Simulation summary

titanium disilicide in Cmcm, Au diffusing by the vacancy mechanism, replacing silicon, paired with a silicon vacancy, with a < c < b | RPBE on r²SCAN geometries (remark: not checked against measurements; activation energies built on it missed their lab check) | migration barrier (within the (010) plane): 0.93 eV | upper bound on the migration barrier (in all three dimensions): 2.19 eV | top of the highest hop in which the guest moves (above the lowest guest-vacancy pair): 0.93 eV